HSE06 (relaxed in HSE06) gives oxygen vacancy in amorphous indium–aluminum–zinc oxide (In:Al:Zn atomic ratio 3:1:2) (remark: a learned potential made the glass; probably too shallow; leaves out levels buried in the valence band; some of its traps are shallow in r2SCAN, and may ionise in a larger cell) a standard deviation over sites of the filled Kohn-Sham defect level (charge 0) of 0.43 eV.
HISS predicts that In_P near the pseudomorphic In0.5Ga0.5As/InP(001) heterointerface (2.1 Å into the InP from interface 1, at a site bonded to 4 In) (remark: one site in one model; shallow levels aren't counted) has a stable charge with the Fermi level at the VBM of In0.5Ga0.5As of 1 e and a stable charge with the Fermi level at the CBM of In0.5Ga0.5As of -1 e.
r2SCAN ΔSCF on r2SCAN+rVV10 geometries predicts that a B atom (in B2H4; bonded to 2 H and B, and to 3 Ta of the surface; one of 2 alike) of reacted B2H6 (split into 2 × BH2 (on Ta) and 2 × H (on Ta)) on bare Ta(110) (coverage 0.81 per nm²) (remark: its lab check passed, but had no case like this; other products may be lower) has a core-level B 1s binding energy (from the Fermi level, calibrated to one measured line) of 187.67 eV.
DFT-r2SCAN gives an O atom (bonded to 1 Ga and 2 Zn; 3.05 Å from the defect) at interstitial H (charge +1; as a hydroxyl; nearest metals Ga at 2.3 Å, Ga at 2.5 Å, Zn at 2.6 Å, Ga at 2.6 Å and Zn at 3.1 Å) in amorphous ternary oxide containing gallium and zinc in a mole ratio of 5 to 1 (remark: such values missed their lab check; a learned potential made the glass) a quadrupole coupling C_Q of ¹⁷O of 6.08 MHz and a field-gradient asymmetry η of 0.28.
DFT-HSE06 predicts that Fe incorporated on the Zr sublattice in monoclinic ZrO2 (charge -2, spin 2, about C1 symmetry, nucleus: O with 2 Zr at 1.96 to 2.07 Å and 1 Fe at 2.09 Å, 2.09 Å from the atom with the most spin) has a net p spin on the atom (in its PAW sphere) of 0.025 electrons.
r2SCAN + T-matrix gives Ca on Ga's site in wurtzite GaN (space group P63mc) (charge -1) (remark: not checked against measurements; the defect's scattering is probably a little low; a charged defect's resonance can depend on the cell's size) a lowest resonant phonon-scattering frequency (sharp or broad, from the scattering phase shifts) of 3.9 THz.
DFT-PBEsol predicts that In_4 on hydroxylated m-HfO2(-111) (2.3 terminal and 2.3 bridging OH groups per nm²) (unreacted with the surface) (remark: the same calculation in r2SCAN+rVV10 missed its lab check) has an energy of the heaped or upright form less the flat-lying form of -0.02 eV.
HSE06//r2SCAN+rVV10 predicts that the reaction H(surface) + HI(g) → I(surface) + H2(g) on 4H-SiC(000-1):H (1 ML H on the top C layer) after substitution of 6.1 H nm⁻² by I (0.98 nm² cell) (remark: r2SCAN+rVV10 missed its lab check on metals; on the hexagonally stacked one of this polytype's two terraces) has a mean reaction energy (from zero up to this coverage) of 1.14 eV and a mean reaction energy (from 3.1 per nm² up to this coverage) of 1.64 eV.